DFT results

nitronium nitrate (N2O5) [#194]
functional: the Bethe-Salpeter equation (on r2SCAN's bands)
total oscillator strength per unit volume of the lowest-energy bright exciton: 0.14 per nm³
exchange splitting between the lowest singlet and triplet excitons: 310.8 meV
lowest bright exciton oscillator strength for optimally polarised light: 0.2 per nm³
lowest singlet exciton binding energy from the Bethe–Salpeter equation: 1.685 eV
E(first bright exciton) − E(S_1): 109 meV

monoclinic LiYO2
functional: the Bethe-Salpeter equation (on r2SCAN's bands)
total oscillator strength per unit volume of the lowest-energy bright exciton: 0.56 per nm³
E(S_1) − E(T_1): 34.2 meV
lowest bright exciton oscillator strength for optimally polarised light: 1.7 per nm³
lowest singlet exciton binding energy from the Bethe–Salpeter equation: 0.468 eV
E(first bright exciton) − E(S_1): 0.000 meV
energy difference ΔE between the first non-dark singlet state and the lowest singlet state: 0.000 meV

CsUO3Cl [#11]
functional: the Bethe-Salpeter equation (on r2SCAN's bands)
total oscillator strength per unit volume of the lowest-energy bright exciton: 0.16 per nm³
E(S_1) − E(T_1): 605.3 meV
lowest bright exciton oscillator strength for optimally polarised light: 0.5 per nm³
lowest singlet exciton binding energy from the Bethe–Salpeter equation: 1.606 eV
E(first bright exciton) − E(S_1): 154 meV